Simulation summary

Compound & Space group & System & Theory & Remark & Result \\
\hline
Al & Fm-3m & substitutional Li & RPBE on r²SCAN geometries & not checked against measurements & solution energy (against bulk Li) -0.37 eV \\
interstitial Ga near the interface of amorphous SiO$_2$ on amorphous InGaZnO$_4$ (model 2) & - & 2.3 Å into the amorphous SiO2 from interface 2, bonded to 4 O at charge +3, bonded to 1 O at charge +1, Fermi level at the VBM of amorphous InGaZnO4, against α-Ga & r2SCAN & one site in one model; not checked against measurements & formation energy (charge +1) -1.50 eV \\
Ta(110) (clean surface) & - & ordered monolayer of the sulfonic acid C10H5F17O3S (R-SO3H → RSO3* + ½ H2, R = 1H,1H,2H,2H-perfluorodecyl), 3.72 molecules per square nanometre, with 2 in the computational cell & rev-vdW-DF2 & not checked against measurements & reaction energy per molecule (from the uncoated surface and the gas, negative if favourable) -3.14 eV; reaction energy per area (from the uncoated surface and the gas, negative if favourable) -11.7 eV/nm²; work function of the uncoated surface 5.06 eV \\
diffusion of the interstitial O in bulk tetragonal WSi2 & - & - & r2SCAN & this method missed its lab check & migration barrier 0.95 eV \\
P21/c HfO$_2$ with Se substituting for 3.12% of the anions & - & fully relaxed Hf$_{32}$O$_{62}$Se$_2$ supercell & LDA & not checked against measurements & energy relative to the polar Pca21 phase -59.3 meV per formula unit \\
CuAl2 & I4/mcm & free-standing 4.8 nm thick (110) film, 45 atomic layers, both faces Al-terminated and cut 1.35 Å above the next Al layer, 300 K, current along [1-1-1] & RPBE on rescaled r²SCAN geometries & not checked against measurements & ballistic conductance per width (Fermi level shifted by -0.2 eV) 50.0 G₀/nm; ballistic conductance per width (Fermi level shifted by -0.1 eV) 49.3 G₀/nm; ballistic conductance per width (Fermi level shifted by +0.1 eV) 48.8 G₀/nm; ballistic conductance per width (Fermi level shifted by +0.2 eV) 47.7 G₀/nm \\
Si–N bond cleavage by aqueous H$_2$F$_3$⁻ in the silicon nitride cluster model Si(OH)$_2$F-NHSiH$_3$ & - & 3 added explicit waters, c(etchant) = 1 mol/L, along the associative path & r²SCAN-D4/SMD//B3LYP-D4 & this method missed its lab check & Gibbs energy of the reactant complex relative to the separated reactants (25 °C) -6.9 kJ/mol; Gibbs energy of the first transition state relative to the separated reactants (Si-F forms and H transfer, 25 °C) 36.2 kJ/mol; Gibbs energy of the intermediate relative to the separated reactants (adduct, 25 °C) -17.2 kJ/mol; Gibbs energy of the second transition state relative to the separated reactants (Si-N breaks, 25 °C) -15.2 kJ/mol; Gibbs energy of the product complex relative to the separated reactants (25 °C) -51.2 kJ/mol \\
MgZnSe2 & P-4m2 & C on Zn's site, an ordered alloy, with the pure elements as reservoirs & rev-vdW-DF2 with HSE06 band edges & not checked against measurements & formation energy with Fermi level in mid gap 6.10 eV; most stable charge with Fermi level in mid gap 0.00 e \\